Compound; Space group; Theory; Remark; Energy of mixing from HfFe5 and HfNi5 in the F-43m structure [meV/atom]
orthorhombic Ni3Fe2Hf; Imm2; rVV10; doubtful: it includes the strain energy of another functional's geometry; 44.65